a free-standing (110) film of 4 cation layers cut from rutile (P42/mnm) GeO2, 2×1 cell, with 2 HCl taken up on each face per 36 Å² cell | r²SCAN+rVV10 (remark: not checked against measurements) | mean effective coordination number CN_eff for cation plane 1 from the top surface and its counterpart from the bottom surface 6.0 | mean effective coordination number CN_eff for cation plane 2 from the top surface and its counterpart from the bottom surface 6.0